First-principles data

When the band of the Si-Si stretch of SiH2 bonded to C and Si (mixed with the motion of the slab's own bonds; one mode per cell) at the reacting site after the step SiH3CH3(g) → SiH2CH3* + H* (at the two atoms of one dimer (bare Si and bare Si)) on bare silicon (001) surface with a 2×1 reconstruction (2.4 nm² supercell) is calculated with PBEsol (remark: not checked against measurements; the product may have lower forms), the infrared intensity (per cell, field normal to the surface) is 0.6 km/mol.
When the band of the Si-O stretch of OH bonded to Si (mixed with the motion of the slab's own bonds; the lower in wavenumber of 2 such; 4 modes per cell) at the reacting site before the step O-H* + Hf(NEtMe)4 → O-Hf(NEtMe)3* + HNEtMe on a-SiO$_2$ with 4.1 surface OH sites per nm² (1.5 nm² supercell) is calculated with PBEsol (remark: not checked against measurements; one small patch, and a learned potential made the glass), the infrared intensity (per cell, field normal to the surface) is 230 km/mol.